Calculated properties

chalcopyrite silver gallium telluride by DFT-PBEsol (remark: without LO-TO splitting) -> ω_max(Γ) 204 1/cm
ClHPbSe (C2/m), +3% biaxial strain in the (001) plane by DFT-HSE06 -> calculated minimum vertical band gap 2.552 eV
AlInMgS₄ (I4̄) by r2SCAN+D4 -> highest Gamma-point phonon wavenumber of the calculated cell 453.9 1/cm
Hg₂Mg₄SeTe₅ (P3m1), +0.8% uniaxial strain along [11-20] by PET-OMat-S (machine-learned potential) -> volume per atom 34.3 Å³ per atom
GaLa₂Ni₃ (P6̄m2) by DFT-r2SCAN -> ρ_0 × λ (∥ c) 29.13 10⁻¹⁶ Ω m²
CsF₆Rh (R3̄) by DFT-HSE06 -> calculated bandgap energy 1.99 eV
HfPt₂S₃Se₃ (Cm) by HSE06+D3(BJ) -> ΔH_f -0.84 eV/atom
CV₆Zn₂ (I4/mmm) by DFT-PBEsol (remark: without LO-TO splitting) -> ω_max(Γ) 750 1/cm
C₃Mo₂Ta (P6̄m2) by DFT-r2SCAN -> volume per atom 10.7 Å³ per atom
CuAu-ordered CuGaS2 (P-4m2) by DFT-HSE06 -> calculated bandgap energy 1.74 eV [experiment: CuGaS2 (chalcopyrite, I-42d): band gap 2.38 eV (298 K)]
AuCaSr₃ (Pm3̄m) by MACE-MPA-0 (machine-learned potential) (remark: without LO-TO splitting) -> ω_max(Γ) 128 1/cm
B1 scandium mononitride, +1.5% biaxial strain in the (110) plane by DFT-r2SCAN -> volumetric mass density 4.203 g/cc, average distance from each atom to its closest neighbor 2.259 Å, shortest Sc–X distance (X in the first shell) 2.259 Å, maximum first-shell bond length around scandium 2.283 Å, (110) out-of-plane strain -0.621 % [experiment: unstrained ScN (cubic, Fm-3m): density 4.21 g/cm³ (theoretical (fully dense) density)]
AgBa₂CuF₂Te₂ (P4̄m2), at 1 GPa by DFT-r2SCAN -> a 4.481 Å, c-axis length 9.413 Å, volumetric mass density 6.494 g/cc, average distance from each atom to its closest neighbor 2.719 Å, shortest Cu–X distance (X in the first shell) 2.783 Å, maximum first-shell bond length around copper 2.783 Å
LiNaO (P4/nmm) by evGW0@PBEsol -> calculated minimum vertical band gap 4.211 eV
Co₂Ga₃Mn (P4/mmm), -2.4% biaxial strain in the (110) plane by DFT-PBEsol -> net magnetization 0.37 Bohr magnetons per atom
IrNbTaTi (F4̄3m), -0.5% biaxial strain in the (001) plane by PET-MAD-S 1.6 (machine-learned potential) -> strain energy per atom 0.780 meV atom⁻¹, average in-plane stress (σ_xx + σ_yy)/2 (tensile > 0) -1.499 GPa